## initially bare monoclinic WO3(001), after adsorbing 5.5 HCl per nm², removal of one surface atom as WO2Cl2(g), 1.08 nm² cell
r2SCAN+rVV10 results
remark: not checked against measurements; an upper bound
removal energy of the most easily removed site found, with surface species providing any ligands: 4.21 eV

## amorphous HfO2 bearing F, in a rearranged configuration, recoil ejection of HfF from the surface, HfF kicked collectively along the outward normal, 2 Hf–O + 3 Hf–F bonds to the surface, Hf depth 1.90 Å below the top atom, cell area 1.19 nm², 0 K
r2SCAN molecular dynamics results
remark: not checked against measurements; a learned potential made the glass
estimated kinetic energy of outward center-of-mass motion of escaped HfF3O for a recoil of 17.19 eV: 0.63 eV
estimated kinetic energy of outward center-of-mass motion of escaped HfF3O for a recoil of 17.42 eV: 0.82 eV
estimated kinetic energy of outward center-of-mass motion of escaped HfF3O for a recoil of 21.98 eV: 3.82 eV
estimated kinetic energy of outward center-of-mass motion of escaped HfF3O for a recoil of 28.36 eV: 7.62 eV

## aqueous scission of the Ge-Ge bond in GeH-Ge by OH⁻ at the corner of a 10-atom germanium cage terminated with H, a cluster model of Ge (111), adduct-free direct pathway, 1 M etchant, 3 added explicit waters
r2SCAN-D4/SMD//B3LYP-D4 results
remark: this method missed its lab check; no saddle was found, so a constrained structure stands in for it
TS1 Gibbs energy minus the sum of the isolated reactant Gibbs energies (Ge-O formation, Ge-Ge scission, T = 25 °C): 93.1 kJ/mol

## 4H-carborundum, defect pair of a Mg dopant on a Si site and a Ga dopant on a Si site, 4H polytype, charge 0, Cs symmetry, local vibrational mode: the highest of 3, mostly of atoms other than the defect's Mg, in a phonon gap
r2SCAN meta-GGA results
kinetic energy distribution (KED) fraction for one carbon atom 2.10 Å from the defect's magnesium: 0.59
fraction of the mode's kinetic energy on a nearby Si atom: 0.07
KE(defect Mg)/KE(mode): 0.05
kinetic energy distribution (KED) fraction for one carbon atom 2.12 Å from the defect's magnesium: 0.02

## the aqueous cleavage of the Si-H bond of Si(OSiH3)2(SiH3)-H (a cluster model of silicon's native oxide) by NH2O⁻, 3 further explicit waters, etchant at 1 mol/L, associative path
B3LYP-D4/C-PCM results
remark: this method missed its lab check
free energy difference at 25 °C between the two points that fix the ωB97M-V barrier (upper minus lower): 47.6 kJ/mol

## C [Fd-3m], Mg on C's site next to O on C's site, charge 0, spin 1, about Cs symmetry, nucleus: C with 4 C at 1.53 to 1.55 Å, 6.13 Å from the atom with the most spin, mean of 2 alike
PBEsol on HSE06 geometries results
remark: the ground state is unsure
¹³C isotropic hyperfine parameter a_iso: 10.2 MHz
¹³C anisotropic hyperfine parameter b (A∥ = a + 2b): 2.11 MHz
atomic spin population (Voronoi partitioning): 0.031 electrons

## Ir [Fm-3m], Ar migration by the interstitial mechanism
PBEsol on rescaled r2SCAN geometries results
remark: not checked against measurements; the small cell strains the interstitial, raising its energy; the small cell strains the saddle, raising its energy
migration energy for three-dimensional diffusion excluding zero-point energy: 0.98 eV
energy barrier to diffusion in 3D with zero-point vibrational energy from r2SCAN: 0.95 eV

## Li at the Σ3 (111)[1-10] symmetric tilt grain boundary in bcc Mo, substituting on the most compressed Mo site, one solute atom per 0.69 nm²
r2SCAN meta-GGA results
remark: this method missed its lab check
segregation energy relative to a substitutional site in bulk Mo (negative = favorable segregation): -0.47 eV

## cleavage of the Al–O bond by H3PO4 in water for the Al(OH)F(H2O)-OAl(OH)2(H2O) cluster model of Al2O3, 3 additional explicit water molecules, 1 M etchant, pathway in which the metal first binds the incoming group
LC-ωPBE-D3(BJ)/SMD//B3LYP-D4 results
remark: this method missed its lab check; includes the metal's uptake of water; the metal may hold too few waters; forms with a further bridge, which can be much lower, were left out
Gibbs free energy of the reactant complex relative to the separated reactants at 25 °C: -56.7 kJ/mol
free energy of the Al–O bond-forming transition state TS1 relative to the isolated reactants at 25 °C: -19.6 kJ/mol
Gibbs free energy change from the separated reactants to the bond-intact intermediate bearing a new non-water ligand on the metal center at 25 °C: -83.7 kJ/mol
Gibbs energy of the Al–O cleavage transition state (TS2) at 25 °C measured from the reactants at infinite separation: -23.2 kJ/mol
ΔG of the product complex vs. separated reactants (25 °C): -70.5 kJ/mol

## bare W(110) surface, surface W atom (bonded to 10 W, and to N of the adsorbate; 0.1 Å above the adsorbate-free surface's top heavy atom) beside intact adsorbed NH3, coverage = 0.88/nm2
r2SCAN+rVV10 results
shortest W-W bond distance: 2.76 Å
largest bond length d(W–W): 3.19 Å
bond length between surface W and adsorbate N: 2.27 Å

## Zn substituting for Hf near the a-HfO2/a-InGaZn4O7 interface, 1.9 Å deep in the a-HfO2 layer measured from interface 2, bonded to 8 O
HSE06 hybrid DFT results
remark: one site in one model; includes a wider rearrangement of the stack; involves a charge at which the stack's own anions bond to each other; not converged with the cell's size; a charge may be bound only by the small cell; this method missed its lab check
disproportionation energy U_eff for 2 D^q → D^(q+1) + D^(q−1), q = -1: -1.44 eV

## HfO2/SiO2 on s-Si0.5Ge0.5(001) (pseudomorphic to Si), O atom (bonded to 1 Si at 1.61 Å and 1 Hf at 2.01 Å with an angle of 141°; 0.1 Å into the amorphous SiO2 from the SiO2/HfO2 interface nearest the channel's lower face) in a stack
HSE06 ΔSCF results
remark: atoms' shifts narrowly missed their lab check; one small model of the interface; the alloy is an ordered stand-in
ΔEB(O 1s) relative to the average inside the amorphous SiO2 on the upper channel face: -1.39 eV